We ran PW91 on PbZn₄S₅ (lead zinc sulfide) (space group R3m, no. 160) and found that its orientationally averaged effective hole mass (harmonic average) is 0.590 mₑ.
When Ge₇Si₃ (space group R3m, no. 160) is calculated with GFN1-xTB (tight binding) (remark: doubtful: the gap is so narrow that the bands may be inverted), the orientationally averaged effective hole mass (harmonic average) is 0.088 mₑ.
We ran WC on Mg₄SeTe₃ (space group P3m1, no. 156) and found that its orientationally averaged effective hole mass (harmonic average) is 0.497 mₑ.
When CuP2SbSe6 (space group P-31c) (+1.6% biaxial strain in the (11-20) plane, other dimensions held) is calculated with PBE+D3(BJ) (remark: doubtful), the orientationally averaged effective hole mass (harmonic average) is 0.475 mₑ.
When TiSi₂O₆ (space group C2, no. 5) ((100) plane strained biaxially by +1%, remaining dimensions unchanged) is calculated with GGA-PBE, the orientationally averaged effective hole mass (harmonic average) is 2.992 mₑ, the E(ε) − E(0) is 0.542 meV/atom and the half-trace of the in-plane stress tensor (compression negative) is 0.657 GPa.
We ran GGA-PBEsol on As₃N₅ (space group Imm2, no. 44) ((100) biaxial strain, ε = +1.2%) and found that its orientationally averaged effective hole mass (harmonic average) is 1.406 mₑ, its E(ε) − E(0) is 1.248 meV/atom and its half-trace of the in-plane stress tensor (compression negative) is 1.663 GPa.
We ran GGA-PBEsol on a free-standing 2D crystal of HfSSe and found that its orientationally averaged effective hole mass (harmonic average) is 0.179 mₑ.
We ran r²SCAN+D3(BJ) on orthorhombic silicon(IV) selenide ((100) biaxial strain, ε = -0.5%) and found that its orientationally averaged effective hole mass (harmonic average) is 1.299 mₑ, its E(ε) − E(0) is 0.292 meV/atom and its half-trace of the in-plane stress tensor (compression negative) is -0.302 GPa.
When Sr₃Zr₂O₇ (strontium zirconium oxide) (space group I4/mmm, no. 139) (constrained to the Sr₃Ti₂O₇ lattice) is calculated with LAK, the orientationally averaged effective hole mass (harmonic average) is 1.369 mₑ.
When Sc₂BiAlO₆ (scandium bismuth aluminum oxide) (space group R3, no. 146) is calculated with MS2, the orientationally averaged effective hole mass (harmonic average) is 2.472 mₑ.
When Janus SnSSe is calculated with r²SCAN+D3(BJ), the orientationally averaged effective hole mass (harmonic average) is 0.696 mₑ, the Hill shear modulus is 21.32 GPa, the modulus of elasticity (Hill average) is 52.96 GPa, the C11 is 122.5 GPa and the C12 is 32.99 GPa.
When BiAsN2F2 (space group C2/c) is calculated with PBE+D3 (remark: doubtful: the k-points may have missed a band edge, or a crossing of bands), the orientationally averaged effective hole mass (harmonic average) is 0.696 mₑ.
We ran LDA on ringwoodite (dimagnesium silicate) (uniaxially strained by -2.4% along [110], zero transverse strain) and found that its orientationally averaged effective hole mass (harmonic average) is 1.886 mₑ, its E(ε) − E(0) is 6.257 meV/atom and its tension-positive uniaxial stress is -9.325 GPa.
When MgZnO₂ (magnesium zinc oxide) (space group P3m1, no. 156) (uniaxially strained by +1% along [0001]) is calculated with GGA-PBE, the orientationally averaged effective hole mass (harmonic average) is 0.955 mₑ.
When CdZnW₂O₈ (cadmium zinc tungsten oxide) (space group P2, no. 3) is calculated with GGA-PBE (remark: doubtful), the orientationally averaged effective hole mass (harmonic average) is 1.213 mₑ.
When Y₂Sc₃AlN₆ (yttrium scandium aluminum nitride) (space group Cm, no. 8) is calculated with SCAN, the orientationally averaged effective hole mass (harmonic average) is 0.531 mₑ.
When magnesium monoxide (at 3 GPa) is calculated with PBE+D3, the orientationally averaged effective hole mass (harmonic average) is 0.886 mₑ.
We ran r²SCAN+D3(BJ) on In2Ge2O7 (space group Fd-3m) (at 2 GPa) and found that its orientationally averaged effective hole mass (harmonic average) is 1.857 mₑ.
We ran GGA-PBEsol on CdZnSnO₄ (cadmium zinc tin oxide) (space group Pmma, no. 51) (remark: doubtful) and found that its orientationally averaged effective hole mass (harmonic average) is 3.008 mₑ.
We ran GGA-PBEsol on ScLaBiFeO₆ (space group R3, no. 146) ((0001) biaxial strain, ε = +0.8%) (remark: doubtful) and found that its orientationally averaged effective hole mass (harmonic average) is 5.545 mₑ.
We ran WC on boron nitride (space group F-43m, no. 216) and found that its orientationally averaged effective hole mass (harmonic average) is 0.521 mₑ.
We ran GGA-PBEsol on Pb2ZrSnO6 (space group I4/m) (at 8 GPa) and found that its orientationally averaged effective hole mass (harmonic average) is 0.785 mₑ.
When NbVMoO₈ (niobium vanadium molybdenum oxide) (space group Cm, no. 8) is calculated with LDA+U, the orientationally averaged effective hole mass (harmonic average) is 2.112 mₑ.
When ScTaCl₈ (scandium tantalum chloride) (space group P2, no. 3) (applied [010]–[100] shear of +4.5%) is calculated with GGA-PBE (remark: doubtful), the orientationally averaged effective hole mass (harmonic average) is 2.171 mₑ.
When SnSiO4 (space group C2) is calculated with PBEsol+D3(BJ) (remark: doubtful), the orientationally averaged effective hole mass (harmonic average) is 5.267 mₑ.
We ran LDA on hafnium trisulphide (space group P2₁/m, no. 11) ((001) biaxial strain, ε = +3%) (remark: doubtful) and found that its orientationally averaged effective hole mass (harmonic average) is 0.962 mₑ.
We ran optB88-vdW on Li₂TaNbO₆ (lithium tantalum niobium oxide) (space group R3, no. 146) (uniaxially strained by -1% along [0001]) and found that its orientationally averaged effective hole mass (harmonic average) is 2.215 mₑ, its E(ε) − E(0) is 0.680 meV/atom and its tension-positive uniaxial stress is -1.997 GPa.
We ran GGA-PBEsol on Mg₅ZnSSe₅ (space group Pm, no. 6) and found that its orientationally averaged effective hole mass (harmonic average) is 0.480 mₑ.
When W₃MoS₃Se₅ (space group P3m1, no. 156) ((0001) plane strained biaxially by -3.6%, remaining dimensions unchanged) is calculated with GFN1-xTB (tight binding) (remark: doubtful), the orientationally averaged effective hole mass (harmonic average) is 1.316 mₑ.
We ran LDA on a free-standing 2D crystal of Sr₃SO₆ (remark: doubtful) and found that its orientationally averaged effective hole mass (harmonic average) is 1.450 mₑ.
When baddeleyite (zirconium(IV) oxide) (uniaxially strained by +1% along [001]) is calculated with GGA-PBE (remark: doubtful), the orientationally averaged effective hole mass (harmonic average) is 2.442 mₑ.
We ran GGA-PBEsol on MgZn₃O₄ (magnesium zinc oxide) (space group P3m1, no. 156) and found that its orientationally averaged effective hole mass (harmonic average) is 0.615 mₑ.